Calculated properties

formula & symmetry & theory & remark & energy of mixing from AgAlTe2 and AgGaTe2 in the Pmn21 structure [meV/atom] \\
\hline
ordered AgAl$_{0.5}$Ga$_{0.5}$Te$_2$ & No. 7 & SCAN+rVV10 & doubtful: it includes the strain energy of another functional's geometry & -0.139 \\
ordered AgAl$_{0.25}$Ga$_{0.75}$Te$_2$ & No. 8 & HSE06 hybrid DFT & doubtful: it includes the strain energy of another functional's geometry & 0.096 \\